Simulation summary

With r2SCAN meta-GGA, we obtain for N₂S₃O (space group Cc) an electronic permittivity by r2SCAN of 3.43. When SnS2 (P-3m1) is measured, the electronic permittivity is 7.6 (in the basal plane, infrared reflectivity). Calculations on berndtite (SnS₂) (space group P3̄m1) with r2SCAN meta-GGA yield an electronic permittivity by r2SCAN of 6.72. Calculations on SrNb₆O₁₆ (strontium niobium oxide) (space group Amm2) with r2SCAN meta-GGA yield an electronic permittivity by r2SCAN of 5.73. Calculations on CsSmO2 (space group P63/mmc) with r2SCAN meta-GGA yield an electronic permittivity by r2SCAN of 3.88.